Compound & Symmetry & Functional & Electron mean free path λ (300 K) [nm] \\
\hline
Zr6NiTe2 & P-62m & phonons alone in PBEsol, at 300 K & 5.7 \\
LaGaAl & P-6m2 & phonons alone in PBEsol, at 300 K & 4.4 \\